Relaxed structures from a DFT study of interstitial Cu at the Sb core of the 30° Shockley partial in AlSb (F-43m)

They can include metastable forms and reference structures, such as a clean host or a free molecule. Learned potentials proposed many of the starting structures, and made any amorphous part.

The defect in the dipole's cell (Al288CuSb288, charge -1), relaxed in r2SCAN:
577
Lattice="23.3494 -21.4254 1.0394 22.1577 21.4254 -0.9375 0 0 17.4789" pbc="T T T"
Sb 13.611 10.241 -0.405
Al 16.154 11.125 -0.267
Al 31.3 11.168 -0.322
Sb 18.724 6.675 -0.217
Sb 26.313 6.675 -0.181
Al 21.253 7.558 -0.179
Al 28.827 7.567 -0.238
Sb 21.229 10.234 -0.193
Sb 28.797 10.24 -0.238
Al 23.755 11.12 -0.185
Sb 16.183 13.808 -0.237
Al 18.723 14.694 -0.158
Al 26.281 14.679 -0.174
Al 26.385 4.001 -0.123
Sb 23.759 13.796 -0.145
Sb 18.791 17.372 -0.065
Sb 26.299 17.357 -0.092
Al 21.33 18.279 -0.038
Sb 13.998 -0.471 0.105
Al 16.482 0.429 0.067
Al 29.269 -3.116 0.248
Al 14.099 -3.137 0.303
Sb 34.465 -3.909 0.412
Cu 6.639 1.857 0.398
Al 34.446 -6.613 0.518
Al 11.665 -6.727 0.553
Sb 11.628 -4.08 0.587
Sb 9.143 -7.601 0.657
Al 6.681 -3.287 0.746
Al 37.025 -3.066 0.908
Sb 6.856 -0.591 1.018
Al 4.365 0.424 1.055
Sb 44.887 -0.464 1.161
Al 42.392 0.448 1.229
Sb 4.565 3.171 1.297
Sb 37.191 -0.405 1.366
Al 7.221 4.111 1.41
Sb 7.233 6.762 1.471
Al 37.576 4.082 1.615
Sb 37.618 6.743 1.654
Al 9.81 7.556 1.686
Sb 12.415 2.996 1.835
Sb 35.07 3.26 1.808
Al 32.585 7.626 1.804
Sb 32.569 10.284 1.832
Al 12.349 11.173 1.754
Al 14.941 3.955 1.948
Sb 14.898 6.647 1.862
Sb 30.094 6.682 1.937
Sb 17.425 10.233 1.93
Al 30.157 4.006 2.001
Sb 22.528 6.673 2.012
Al 17.433 7.55 1.953
Al 25.048 7.56 2.005
Sb 25.018 10.234 1.996
Al 19.959 11.123 1.989
Al 27.537 11.125 1.956
Sb 19.978 13.802 2.029
Sb 27.536 13.797 1.998
Al 22.508 14.697 2.05
Sb 32.74 -0.452 2.116
Sb 20.077 3.111 2.058
Sb 27.652 3.109 2.065
Al 22.596 3.999 2.074
Sb 22.564 17.376 2.14
Al 25.091 18.288 2.126
Sb 25.304 -0.457 2.212
Al 20.254 0.441 2.22
Al 27.813 0.437 2.176
Sb 17.763 -0.459 2.256
Al 12.571 0.314 2.254
Sb 20.4 -18.298 2.394
Al 22.919 -17.387 2.352
Sb 22.987 -14.713 2.436
Al 25.513 -13.822 2.443
Al 22.988 -6.686 2.443
Sb 22.929 -4.014 2.368
Al 17.869 -3.13 2.395
Al 25.448 -3.127 2.374
Al 17.97 -13.803 2.503
Sb 17.976 -11.134 2.53
Sb 25.546 -11.145 2.477
Al 28.077 -10.256 2.522
Al 20.491 -10.245 2.48
Sb 20.47 -7.574 2.461
Sb 28.072 -7.579 2.494
Al 15.425 -6.701 2.544
Sb 15.371 -4.034 2.482
Sb 30.564 -4.01 2.475
Al 33.09 -3.075 2.528
Al 30.605 -6.687 2.575
Al 35.052 0.722 2.615
Sb 33.169 -11.173 2.679
Al 12.939 -10.286 2.665
Sb 12.93 -7.632 2.7
Sb 35.717 -7.554 2.736
Al 10.422 -3.121 2.819
Al 7.892 -6.728 2.863
Sb 7.92 -4.062 2.944
Al 38.267 -6.702 2.976
Sb 38.324 -4.022 3.068
Al 40.886 -3.145 3.168
Sb 3.081 -0.446 3.228
Al 8.157 0.433 3.194
Al 0.584 0.453 3.284
Sb 41.146 -0.475 3.395
Al 38.649 0.4 3.502
Sb 10.501 -0.601 3.631
Sb 8.463 3.11 3.572
Sb 38.799 3.101 3.749
Al 11.064 3.895 3.931
Sb 11.069 6.606 3.903
Al 36.366 7.614 3.86
Al 33.866 4.182 4.004
Sb 33.827 6.821 3.995
Al 13.605 7.541 4.019
Sb 13.61 10.241 3.964
Al 31.308 11.136 4.041
Al 28.831 7.566 4.128
Sb 28.797 10.235 4.129
Al 16.15 11.13 4.103
Sb 16.173 13.816 4.136
Sb 16.267 3.089 4.167
Sb 31.425 3.108 4.173
Al 18.788 3.996 4.225
Al 26.384 3.997 4.244
Sb 18.724 6.671 4.151
Sb 26.317 6.67 4.186
Al 21.252 7.558 4.189
Sb 21.229 10.234 4.175
Al 23.755 11.124 4.184
Sb 23.764 13.801 4.224
Al 18.713 14.696 4.217
Al 26.285 14.696 4.195
Al 31.52 0.413 4.325
Sb 23.874 3.107 4.268
Sb 18.77 17.374 4.317
Sb 26.329 17.374 4.283
Al 21.307 18.279 4.338
Sb 21.541 -0.455 4.406
Sb 29.021 -0.459 4.406
Al 16.502 0.422 4.435
Al 24.041 0.437 4.389
Sb 24.164 -18.292 4.53
Al 21.658 -3.125 4.544
Sb 14.022 -0.486 4.466
Al 19.142 -17.399 4.595
Al 26.7 -17.39 4.611
Sb 26.782 -14.713 4.627
Al 21.727 -13.82 4.631
Sb 24.258 -7.579 4.637
Al 19.208 -6.69 4.65
Sb 19.152 -4.021 4.577
Sb 26.73 -4.021 4.582
Al 29.255 -3.121 4.625
Sb 19.21 -14.72 4.671
Al 29.317 -13.812 4.714
Sb 21.748 -11.144 4.662
Sb 29.357 -11.131 4.723
Al 16.719 -10.253 4.728
Al 24.272 -10.254 4.658
Sb 16.699 -7.587 4.715
Al 26.785 -6.694 4.665
Al 14.118 -3.151 4.679
Sb 14.213 -11.158 4.826
Al 31.902 -10.252 4.842
Sb 31.916 -7.556 4.784
Sb 34.482 -3.907 4.777
Al 11.678 -6.787 4.915
Al 34.452 -6.613 4.885
Sb 11.655 -4.143 4.935
Sb 9.146 -7.629 5.022
Al 6.685 -3.132 5.147
Al 35.111 0.72 5.23
Al 37.065 -3.099 5.257
Sb 6.797 -0.445 5.32
Al 4.328 0.461 5.437
Sb 44.819 -0.461 5.555
Al 42.32 0.447 5.634
Sb 37.425 -0.473 5.714
Sb 4.629 3.127 5.715
Al 7.19 4.018 5.757
Sb 7.241 6.698 5.855
Al 37.602 4.083 5.954
Sb 37.626 6.743 6.025
Sb 35.113 3.236 6.132
Al 9.798 7.544 6.052
Al 12.344 11.17 6.122
Sb 12.395 3.011 6.18
Sb 14.895 6.644 6.229
Al 32.579 7.628 6.209
Sb 32.568 10.283 6.219
Al 14.936 3.952 6.31
Al 30.146 4.008 6.34
Sb 30.087 6.682 6.308
Al 17.432 7.547 6.32
Sb 17.423 10.229 6.297
Al 27.531 11.111 6.324
Sb 20.086 3.111 6.427
Sb 27.644 3.108 6.436
Al 22.602 3.998 6.444
Sb 22.528 6.671 6.38
Al 25.049 7.555 6.371
Sb 25.013 10.228 6.364
Al 19.958 11.117 6.357
Sb 19.977 13.795 6.395
Sb 27.521 13.78 6.364
Al 22.504 14.691 6.416
Sb 32.958 -0.391 6.47
Sb 22.555 17.368 6.504
Al 25.077 18.279 6.482
Sb 17.805 -0.464 6.609
Sb 25.275 -0.461 6.604
Al 12.661 0.353 6.622
Al 20.288 0.443 6.582
Al 27.772 0.435 6.577
Al 22.904 -17.387 6.729
Sb 22.927 -4.017 6.745
Al 25.444 -3.13 6.749
Sb 20.381 -18.297 6.767
Sb 22.983 -14.711 6.808
Al 25.511 -13.817 6.818
Sb 25.546 -11.139 6.845
Sb 20.47 -7.575 6.839
Al 22.988 -6.689 6.817
Sb 15.399 -4.052 6.843
Sb 30.589 -3.986 6.839
Al 17.892 -3.135 6.761
Al 17.975 -13.801 6.872
Sb 17.977 -11.134 6.906
Al 20.492 -10.246 6.854
Al 28.078 -10.245 6.898
Sb 28.08 -7.566 6.865
Al 15.44 -6.719 6.912
Al 30.617 -6.669 6.943
Al 33.121 -3.04 6.885
Sb 33.167 -11.182 7.049
Al 12.95 -10.323 7.034
Sb 12.955 -7.679 7.054
Sb 35.711 -7.556 7.108
Al 7.876 -6.761 7.22
Al 10.406 -3.317 7.16
Sb 7.875 -4.102 7.3
Al 38.258 -6.699 7.358
Sb 38.303 -4.017 7.465
Al 7.989 0.462 7.549
Al 40.862 -3.135 7.551
Sb 3.05 -0.462 7.581
Al 0.576 0.46 7.641
Sb 10.373 -0.685 7.668
Sb 41.05 -0.457 7.816
Sb 8.466 3.096 7.946
Al 38.546 0.476 7.961
Sb 38.78 3.151 8.136
Al 36.366 7.604 8.238
Al 11.069 3.897 8.298
Al 33.865 4.057 8.348
Sb 11.067 6.606 8.269
Sb 13.61 10.241 8.331
Sb 33.853 6.727 8.356
Al 13.604 7.543 8.384
Al 31.298 11.146 8.412
Sb 16.272 3.101 8.529
Sb 31.389 3.134 8.533
Sb 18.727 6.677 8.519
Al 28.826 7.557 8.501
Sb 21.229 10.235 8.546
Sb 28.793 10.228 8.499
Al 16.152 11.124 8.471
Sb 16.18 13.807 8.502
Al 31.605 0.472 8.614
Sb 23.873 3.107 8.643
Al 18.794 4.001 8.59
Al 26.385 3.999 8.618
Sb 26.311 6.671 8.558
Al 21.256 7.559 8.558
Al 23.754 11.122 8.553
Sb 23.758 13.797 8.593
Al 18.719 14.693 8.582
Al 26.278 14.689 8.561
Sb 26.308 17.364 8.643
Sb 29.097 -0.45 8.743
Sb 18.781 17.369 8.676
Al 21.317 18.277 8.706
Sb 14.089 -0.489 8.784
Sb 21.515 -0.455 8.799
Al 16.551 0.438 8.769
Al 24.016 0.436 8.778
Sb 24.157 -18.288 8.9
Al 26.692 -17.377 8.923
Al 21.653 -3.126 8.921
Al 19.139 -17.391 8.973
Sb 19.208 -14.714 9.046
Sb 26.777 -14.703 9
Al 21.726 -13.818 9.004
Sb 21.751 -11.142 9.034
Al 24.274 -10.252 9.029
Sb 24.264 -7.576 9.008
Al 19.202 -6.691 9.027
Al 26.791 -6.685 9.034
Sb 19.146 -4.02 8.959
Sb 26.74 -4.011 8.952
Al 14.143 -3.163 9.024
Al 29.269 -3.116 8.989
Al 29.321 -13.825 9.071
Sb 29.357 -11.141 9.091
Al 16.712 -10.259 9.104
Sb 16.692 -7.59 9.099
Sb 14.202 -11.159 9.219
Al 31.899 -10.253 9.208
Sb 31.912 -7.558 9.154
Sb 34.464 -3.908 9.152
Al 11.694 -6.858 9.255
Al 34.445 -6.613 9.258
Sb 11.711 -4.231 9.258
Sb 9.141 -7.627 9.384
Al 6.66 -3.152 9.505
Al 37.025 -3.065 9.648
Sb 6.702 -0.46 9.684
Al 4.252 0.478 9.792
Sb 44.857 -0.466 9.921
Al 42.37 0.448 9.979
Sb 37.195 -0.405 10.108
Sb 4.608 3.14 10.055
Al 7.184 4.003 10.121
Sb 7.238 6.687 10.222
Al 37.576 4.081 10.362
Sb 37.618 6.742 10.41
Al 9.793 7.543 10.418
Sb 12.437 3.059 10.546
Sb 35.069 3.261 10.55
Al 32.587 7.624 10.545
Al 12.345 11.168 10.491
Sb 14.909 6.674 10.595
Sb 32.57 10.282 10.573
Sb 10.417 -0.672 10.664
Al 14.964 3.991 10.677
Al 30.158 4.006 10.743
Sb 30.094 6.682 10.679
Al 17.445 7.562 10.691
Al 25.047 7.557 10.744
Sb 17.429 10.241 10.669
Sb 25.015 10.23 10.734
Al 19.962 11.126 10.729
Al 27.534 11.117 10.692
Sb 27.528 13.787 10.728
Sb 20.075 3.112 10.799
Sb 27.653 3.109 10.807
Al 22.595 3.997 10.814
Sb 22.526 6.671 10.751
Sb 19.978 13.804 10.769
Al 22.507 14.695 10.788
Sb 32.742 -0.451 10.857
Al 12.813 0.416 10.922
Al 27.814 0.437 10.92
Sb 22.559 17.371 10.879
Al 25.084 18.277 10.853
Sb 17.739 -0.453 11.008
Sb 25.305 -0.456 10.962
Al 20.239 0.442 10.969
Sb 20.387 -18.297 11.135
Al 22.904 -17.386 11.096
Sb 22.931 -4.014 11.116
Al 17.875 -3.125 11.137
Al 25.45 -3.126 11.118
Sb 22.984 -14.711 11.178
Al 17.97 -13.803 11.248
Al 25.51 -13.815 11.187
Sb 25.543 -11.14 11.217
Al 20.491 -10.246 11.225
Sb 20.472 -7.575 11.21
Sb 28.071 -7.575 11.234
Al 22.99 -6.686 11.186
Sb 15.378 -4.032 11.226
Sb 30.565 -4.009 11.215
Sb 17.976 -11.135 11.28
Al 28.075 -10.251 11.262
Al 15.423 -6.702 11.286
Al 30.606 -6.686 11.315
Al 33.091 -3.075 11.268
Sb 33.166 -11.183 11.416
Al 12.938 -10.28 11.424
Al 10.414 -3.259 11.37
Al 35.056 0.722 11.357
Sb 12.924 -7.621 11.467
Sb 35.715 -7.558 11.474
Al 7.883 -6.749 11.584
Sb 7.897 -4.088 11.642
Al 38.265 -6.703 11.716
Al 8.182 0.433 11.749
Sb 38.322 -4.024 11.809
Al 40.884 -3.147 11.911
Sb 3.057 -0.464 11.973
Al 0.571 0.456 12.037
Sb 41.143 -0.478 12.15
Al 38.648 0.396 12.251
Sb 8.508 3.074 12.287
Sb 38.797 3.096 12.494
Sb 11.075 6.618 12.633
Al 36.362 7.631 12.611
Al 11.088 3.914 12.668
Al 33.868 4.187 12.746
Sb 33.827 6.826 12.739
Sb 13.613 10.247 12.702
Al 13.612 7.55 12.757
Al 16.153 11.134 12.843
Al 31.314 11.147 12.778
Sb 16.257 3.11 12.905
Sb 31.427 3.112 12.915
Sb 18.724 6.675 12.892
Sb 26.319 6.674 12.926
Al 21.253 7.559 12.93
Al 28.832 7.573 12.868
Sb 21.232 10.235 12.915
Sb 28.801 10.245 12.867
Al 23.758 11.125 12.923
Sb 16.175 13.819 12.876
Al 26.293 14.694 12.93
Sb 23.871 3.109 13.01
Al 18.787 3.998 12.965
Al 26.383 3.999 12.985
Sb 23.77 13.802 12.961
Al 18.716 14.697 12.957
Sb 26.343 17.371 13.005
Sb 29.025 -0.458 13.147
Al 24.027 0.438 13.134
Al 31.523 0.415 13.066
Sb 18.775 17.375 13.059
Al 21.313 18.279 13.079
Sb 13.91 -0.464 13.218
Sb 21.521 -0.452 13.157
Al 16.42 0.442 13.159
Sb 24.154 -18.29 13.269
Al 19.137 -17.399 13.337
Al 26.689 -17.384 13.275
Sb 19.141 -4.014 13.327
Sb 26.732 -4.018 13.324
Al 21.651 -3.123 13.288
Sb 19.21 -14.721 13.414
Sb 26.776 -14.707 13.37
Al 21.726 -13.82 13.371
Al 29.317 -13.816 13.427
Sb 21.75 -11.145 13.404
Al 24.271 -10.25 13.398
Sb 24.26 -7.577 13.379
Al 19.201 -6.685 13.394
Al 26.787 -6.69 13.404
Al 14.091 -3.133 13.394
Al 29.257 -3.12 13.366
Sb 29.357 -11.135 13.456
Al 16.715 -10.243 13.473
Sb 16.69 -7.576 13.465
Sb 31.917 -7.559 13.523
Sb 34.482 -3.909 13.517
Sb 14.204 -11.135 13.59
Al 31.902 -10.255 13.577
Al 11.636 -6.663 13.632
Al 34.452 -6.615 13.624
Sb 11.584 -3.978 13.65
Sb 9.144 -7.614 13.75
Al 6.708 -3.152 13.866
Al 37.064 -3.102 13.998
Sb 6.935 -0.471 13.969
Al 35.111 0.721 13.972
Al 4.428 0.441 14.103
Sb 44.832 -0.464 14.314
Al 42.33 0.445 14.385
Sb 4.625 3.119 14.397
Al 7.168 4.015 14.43
Sb 37.421 -0.476 14.459
Sb 7.245 6.696 14.567
Al 37.603 4.084 14.695
Sb 37.627 6.743 14.764
Al 9.801 7.542 14.786
Sb 12.408 3.045 14.922
Sb 35.113 3.237 14.873
Al 12.346 11.169 14.863
Sb 14.902 6.664 14.971
Sb 30.09 6.692 15.048
Al 32.58 7.644 14.95
Sb 17.429 10.238 15.037
Sb 32.566 10.303 14.962
Al 14.942 3.978 15.058
Al 30.148 4.015 15.079
Sb 22.528 6.672 15.121
Al 17.439 7.557 15.062
Al 25.049 7.559 15.111
Sb 25.018 10.233 15.104
Al 19.964 11.123 15.097
Al 27.538 11.123 15.064
Sb 19.986 13.801 15.135
Sb 27.535 13.796 15.104
Sb 32.959 -0.391 15.21
Sb 20.075 3.112 15.169
Sb 27.645 3.112 15.175
Al 22.596 3.997 15.185
Al 22.515 14.696 15.154
Sb 22.575 17.374 15.241
Al 25.104 18.281 15.207
Sb 17.723 -0.45 15.348
Sb 25.275 -0.46 15.341
Al 20.229 0.441 15.317
Al 27.773 0.439 15.315
Al 12.589 0.388 15.398
Sb 20.378 -18.299 15.507
Al 22.899 -17.39 15.463
Sb 22.982 -14.713 15.547
Al 25.506 -13.809 15.548
Sb 22.925 -4.016 15.485
Al 17.856 -3.122 15.498
Al 25.443 -3.128 15.488
Al 17.976 -13.799 15.612
Sb 17.978 -11.131 15.645
Sb 25.546 -11.133 15.584
Al 20.492 -10.244 15.593
Al 28.078 -10.242 15.628
Sb 20.469 -7.574 15.577
Sb 28.082 -7.565 15.601
Al 15.413 -6.688 15.649
Al 22.987 -6.687 15.557
Sb 15.354 -4.02 15.584
Sb 30.591 -3.987 15.579
Al 33.122 -3.04 15.625
Al 30.619 -6.67 15.681
Sb 33.168 -11.184 15.787
Al 12.925 -10.239 15.773
Sb 12.899 -7.569 15.796
Sb 35.712 -7.557 15.848
Al 10.405 -3.077 15.932
Al 7.896 -6.745 15.958
Sb 7.931 -4.084 16.01
Al 38.259 -6.7 16.098
Sb 38.305 -4.018 16.206
Al 8.12 0.417 16.227
Al 40.866 -3.136 16.291
Sb 3.159 -0.459 16.293
Al 0.652 0.449 16.37
Sb 41.051 -0.459 16.559
Sb 8.497 3.163 16.62
Sb 10.482 -0.542 16.651
Al 38.547 0.475 16.703
Sb 38.784 3.149 16.875
Sb 11.064 6.608 17.012
Al 36.361 7.619 16.964
Al 11.133 3.9 17.084
Al 33.865 4.062 17.086
Sb 33.852 6.732 17.094
Al 13.606 7.542 17.131
Sb 16.262 3.097 17.275
Sb 31.389 3.137 17.271
Al 18.784 3.999 17.334
Al 31.605 0.474 17.352
Sb 23.872 3.108 17.381
Sb 21.502 -0.454 17.518
Sb 29.098 -0.449 17.48
Al 24.007 0.436 17.507
Sb 24.164 -18.294 17.628
Al 26.688 -17.375 17.596
Al 19.143 -17.393 17.714
Sb 26.777 -14.703 17.727
Al 21.727 -13.818 17.74
Sb 24.265 -7.576 17.746
Sb 19.131 -4.015 17.687
Sb 26.741 -4.012 17.689
Al 21.642 -3.124 17.654
Sb 19.21 -14.715 17.784
Al 29.315 -13.815 17.774
Sb 21.753 -11.142 17.772
Sb 29.357 -11.134 17.821
Al 24.276 -10.251 17.769
Al 16.707 -10.249 17.837
Sb 16.681 -7.58 17.825
Al 19.193 -6.686 17.758
Al 26.792 -6.687 17.772
Sb 14.193 -11.139 17.932
Al 31.902 -10.253 17.945
Sb 31.913 -7.558 17.893
